First-principles data

- HfO₂(1̄11) (monoclinic, fluorinated, 18.3 F/nm²), one impact of a neutral 25 eV Ar atom, incident at 30° from the normal, on a line that passes 1.02 Å from F 1.2 Å above the top and 1.97 Å from F 1.0 Å above the top, slab at 0 K, at the moment of the greatest force on the projectile: r²SCAN molecular dynamics (remark: the total energy wasn't well conserved; one trajectory, not a mean) kinetic energy of the projectile 15.48 eV